Simulation summary

## dissociation of adsorbed Al(C2H5)Br into adsorbed AlBr and C2H5 on the Al-terminated Al3Ta(110) surface
rev-vdW-DF2 results
remark: this method missed its lab check; the saddle has no imaginary mode on a rigid slab
transition-state energy relative to the adsorbed reactant: 0.85 eV

## formation of SiH2Br* and an adsorbed hydrogen atom from SiH3Br* on silicon-terminated C49-type TiSi2(021) (Miller indices for a < c < b)
rev-vdW-DF2 results
remark: this method missed its lab check; the saddle has no imaginary mode on a rigid slab
transition-state energy relative to the adsorbed reactant: 0.02 eV
Ea,app (from the gas-phase reactant): -0.33 eV

## dissociation of adsorbed CH3I into adsorbed CH3 and I on Mo(321)
rev-vdW-DF2 results
remark: this method missed its lab check
transition-state energy relative to the adsorbed reactant: 0.09 eV
Ea,app (from the gas-phase reactant): -1.21 eV

## the reaction cyclo[CHCHCHCHCHCHCHCH]* → CHCHCHCHCHCHCHCH* on Cu(111)
RPBE//rev-vdW-DF2 results
remark: only an estimate, as no saddle converged; the reactant is unbound in this method, so this means little
transition-state energy relative to the adsorbed reactant: 2.09 eV

## the reaction SiH3Br* → SiH3* + Br* on Si-terminated hexagonal MoSi2(10-11)
r2SCAN+rVV10//rev-vdW-DF2 results
remark: the same calculation in rev-vdW-DF2 missed its lab check; the saddle is mainly another motion than the bond's breaking; further bonds break past the saddle
transition-state energy relative to the adsorbed reactant: 0.22 eV
Ea,app (from the gas-phase reactant): -0.17 eV

## reaction Ru(PhEt)* → Ru(cyclo[C(CH2CH2)CHCHCHCHCH])* + H* on Ru(10-15), PhEt: ethylbenzene
RPBE//rev-vdW-DF2 results
transition-state energy relative to the adsorbed reactant: 0.41 eV

## reaction CH* → C* + H* on N-terminated ε-TaN(10-11)
r2SCAN+rVV10//rev-vdW-DF2 results
remark: the same calculation in rev-vdW-DF2 missed its lab check
transition-state energy relative to the adsorbed reactant: 2.05 eV

## the reaction BBB* → B2* + B* on Al/Ni-terminated NiAl(110)
r2SCAN+rVV10//rev-vdW-DF2 results
remark: the same calculation in rev-vdW-DF2 missed its lab check; the saddle has no imaginary mode on a rigid slab; the surface itself rearranges
transition-state energy relative to the adsorbed reactant: 1.14 eV